First-principles data

| formula | space group | case | theory | result |
|---|---|---|---|---|
| TiNi₄Pt | F4̄3m, cubic | external pressure of 10 GPa | r²SCAN | a-axis length 6.506 Å; mass per unit volume 11.52 g cm⁻³; mean nearest-neighbour distance 2.428 Å; avg. NN distance at the Pt site (16 neighbors) 2.727 Å |
| Ti₅Co₂ | C2/c, monoclinic | -1% [010] uniaxial strain | r²SCAN | longest Co bond length in the first coordination shell 2.928 Å |
| C₃H₃IN₂O₃ | P2₁/m, monoclinic | external pressure of 3 GPa | LDA | calculated band gap 2.32 eV |
| CIP | Pmmn, orthorhombic | - | rev-vdW-DF2 | calculated band gap 2.19 eV |